Computed values

Crystal  Space group  Case  Method  Remark  Result
sapphire (alumina)  -  Hᵢ-Si_Al, N↑ − N↓ equivalent to 1 μB at q = +1 and 0 μB at q = 0, higher-lying local minimum at q = 0  HSE06 hybrid DFT  one charge is never the lowest (negative U)  mass-weighted displacement ΔQ between the charge states (+1/0) 2.53 amu^½ Å; largest displacement of an atom between the charge states (+1/0) 0.28 Å
anatase TiO2  I41/amd  Cu on Ti's site, net spin 5 μB at charge +2 and 4 μB at charge +1  HSE06 hybrid DFT  the same atoms are lower as another defect  mass-weighted displacement ΔQ between the charge states (+2/+1) 2.48 amu^½ Å; largest displacement of an atom between the charge states (+2/+1) 0.20 Å
silicon (Si)  -  Cᵢ-Sb_Si, total magnetization (μB): 1 for q = 0, 0 for q = -1  r2SCAN meta-GGA  one charge would lose its carrier to a band  mass-weighted displacement ΔQ between the charge states (0/-1) 2.83 amu^½ Å; largest displacement of an atom between the charge states (0/-1) 0.22 Å
gallium nitride (GaN)  -  V_Ga-Al_Ga, total magnetization (μB): 1 for q = -2, 0 for q = -3  HISS  -  mass-weighted displacement ΔQ between the charge states (-2/-3) 1.68 amu^½ Å; largest displacement of an atom between the charge states (-2/-3) 0.11 Å
germanium (Ge)  -  S_Ge-Bi_Ge, total magnetization (μB): 0 for q = +1, 1 for q = 0  HSE06 hybrid DFT  it has rearranged away from the named sites; one charge is never the lowest (negative U)  mass-weighted displacement ΔQ between the charge states (+1/0) 4.04 amu^½ Å; largest displacement of an atom between the charge states (+1/0) 0.25 Å
β-gallium oxide  -  V_O-Hf_Ga, occupying the Ga(6 O, mean 2.00 Å) and O(4 Ga, mean 2.01 Å) sites, net magnetization 1 μB in charge state +2 and 0 μB in charge state +1, metastable configuration in charge states +2 and +1  DD-r2SCAN  one charge is never the lowest (negative U); the pair isn't bound at some charges  mass-weighted displacement ΔQ between the charge states (+2/+1) 3.78 amu^½ Å; largest displacement of an atom between the charge states (+2/+1) 0.32 Å
gallium phosphide (GaP)  -  V_P defect, total magnetization (μB): 1 for q = -2, 0 for q = -3  HISS  one charge is never the lowest (negative U); the same atoms are lower as another defect  mass-weighted displacement ΔQ between the charge states (-2/-3) 18.30 amu^½ Å; largest displacement of an atom between the charge states (-2/-3) 1.91 Å
aluminum arsenide (AlAs)  -  V_As defect, total magnetization (μB): 1 for q = 0, 0 for q = -1  HISS  one charge is never the lowest (negative U)  mass-weighted displacement ΔQ between the charge states (0/-1) 3.93 amu^½ Å; largest displacement of an atom between the charge states (0/-1) 0.26 Å
monoclinic HfO2  P21/c  N on O's site next to N on O's site, on the O site with 3 Hf neighbours at a mean 2.08 Å and the O site with 3 Hf neighbours at a mean 2.08 Å, net spin 1 μB at charge +3 and 2 μB at charge +2, in a metastable form at charge +3  r2SCAN meta-GGA  it has rearranged away from the named sites; the spin is unsure  mass-weighted displacement ΔQ between the charge states (+3/+2) 2.65 amu^½ Å; largest displacement of an atom between the charge states (+3/+2) 0.14 Å
α-quartz SiO2  P3221  C on O's site next to interstitial Li, net spin 0 μB at charge +3 and 1 μB at charge +2  r2SCAN meta-GGA  the same atoms are lower as another defect; one charge is never the lowest (negative U); the pair isn't bound at some charges; an unsure charge correction  mass-weighted displacement ΔQ between the charge states (+3/+2) 1.76 amu^½ Å; largest displacement of an atom between the charge states (+3/+2) 0.19 Å
hafnon (hafnium silicate)  -  Bi_Hf defect, total magnetization (μB): 1 for q = 0, 0 for q = -1  HSE06 hybrid DFT  -  mass-weighted displacement ΔQ between the charge states (0/-1) 1.45 amu^½ Å; largest displacement of an atom between the charge states (0/-1) 0.08 Å
bixbyite indium oxide  -  Br_O defect, total magnetization (μB): 0 for q = +3, 1 for q = +2  HISS  -  mass-weighted displacement ΔQ between the charge states (+3/+2) 5.63 amu^½ Å; largest displacement of an atom between the charge states (+3/+2) 0.36 Å
near-interfacial O_i defect in an a-HfO₂/a-InGa₃Zn₂O₈ stack  -  on the a-HfO₂ side, 0.7 Å from interface 1, bonds: 2 O at charge +2, 2 Hf and 2 Zn at charge -2  HSE06 hybrid DFT  one site in one model; not converged with the cell's size; this method missed its lab check; includes rebonding  mass-weighted displacement ΔQ between the charge states (+2/+1) 8.7 amu^½ Å
β-silicon nitride  P6₃/m  Ti_Si-Mg_Si, total magnetization (μB): 1 for q = -1, 0 for q = -2  HISS  -  mass-weighted displacement ΔQ between the charge states (-1/-2) 1.11 amu^½ Å; largest displacement of an atom between the charge states (-1/-2) 0.10 Å
O vacancy in the interface region of SiO₂ on relaxed Si₀.₂₅Ge₀.₇₅(001)  -  at a depth of 2.9 Å in amorphous SiO₂ from interface 2, 2-fold coordinated by Si  HSE06 hybrid DFT  one site in one model; one charge is only metastable; this method missed its lab check; includes rebonding  mass-weighted displacement ΔQ between the charge states (+2/+1) 8.5 amu^½ Å
ordered Hf₀.₅Zr₀.₅O₂  Pc  Hᵢ-V_O, O site, 1 Hf + 2 Zr neighbours at a mean 2.11 Å, net moment 0 μB at charge +1 and 1 μB at charge 0  HSE06 hybrid DFT  one charge is never the lowest (negative U)  mass-weighted displacement ΔQ between the charge states (+1/0) 2.16 amu^½ Å; largest displacement of an atom between the charge states (+1/0) 0.17 Å
cubic boron arsenide  F-43m  Sb_B defect, total magnetization (μB): 0 for q = +2, 1 for q = +1  HSE06 hybrid DFT  -  mass-weighted displacement ΔQ between the charge states (+2/+1) 0.78 amu^½ Å; largest displacement of an atom between the charge states (+2/+1) 0.04 Å
rutile germanium dioxide  P4₂/mnm  Ru_Ge defect, total magnetization (μB): 2 for q = 0, 1 for q = -1  DD-r2SCAN  -  mass-weighted displacement ΔQ between the charge states (0/-1) 0.81 amu^½ Å; largest displacement of an atom between the charge states (0/-1) 0.05 Å
boron nitride (BN)  F-43m  N_B defect, N↑ − N↓ equivalent to 1 μB at q = -1 and 0 μB at q = -2, higher-lying local minimum at q = -2  r2SCAN meta-GGA  -  mass-weighted displacement ΔQ between the charge states (-1/-2) 0.83 amu^½ Å; largest displacement of an atom between the charge states (-1/-2) 0.11 Å
interstitial H atom near the interface of In₀.₅Ga₀.₅P strained in-plane to GaAs(001)  -  in the GaAs, 4.2 Å from interface 1, relaxed at charge +1 with bonds to 1 As + 1 Ga and at charge -1 with bonds to 1 Ga  HSE06 hybrid DFT  one site in one model; this method missed its lab check; includes rebonding  mass-weighted displacement ΔQ between the charge states (+1/-1) 9.7 amu^½ Å
interstitial H near the interfaces of the Si(001)/SiO₂/HfO₂ stack  -  second SiO₂/HfO₂ interface (3), 2.8 Å into the amorphous SiO₂, coordinated to 1 O at q = +1, to 1 Hf at q = -1  HSE06 hybrid DFT  one site in one model; this method missed its lab check; includes rebonding  mass-weighted displacement ΔQ between the charge states (+1/-1) 8.3 amu^½ Å
O-site N near the a-Al₂O₃/a-In₃GaZn₂O₈ interface  -  at a depth of 0.2 Å in amorphous Al₂O₃ from interface 1, 3-fold coordinated by Al  HSE06 hybrid DFT  one site in one model; not converged with the cell's size; this method missed its lab check; includes rebonding  mass-weighted displacement ΔQ between the charge states (+2/+1) 9.4 amu^½ Å
monoclinic zirconia  -  Mn_Zr defect, total magnetization (μB): 1 for q = +2, 2 for q = +1  r2SCAN meta-GGA  the spin is unsure; may be a broken-symmetry spin state; one charge would lose its carrier to a band  mass-weighted displacement ΔQ between the charge states (+2/+1) 1.88 amu^½ Å; largest displacement of an atom between the charge states (+2/+1) 0.18 Å
tungstenite (tungsten disulfide)  P6₃/mmc  Ti_W defect, total magnetization (μB): 0 for q = 0, 1 for q = -1  r2SCAN meta-GGA  -  mass-weighted displacement ΔQ between the charge states (0/-1) 0.27 amu^½ Å; largest displacement of an atom between the charge states (0/-1) 0.01 Å